Computed values

With PBEsol ΔSCF on r2SCAN+rVV10 geometries, we obtain for a surface Mo atom (bonded to 10 Mo, and to Si of the adsorbate; level with the adsorbate-free surface's top heavy atom) beside reacted SiH2Cl2 (split into SiH2 (on Mo) and 2 × Cl (on Mo)) on clean Mo(110) (coverage 0.89 per nm²) (remark: its lab check passed, but had no case like this; other products may be lower) a core-level Mo 3d5/2 binding energy (from the Fermi level, calibrated to one measured line) of 227.55 eV and a core-level Mo 3d5/2 binding-energy shift (relative to the substrate's own line) of -0.34 eV.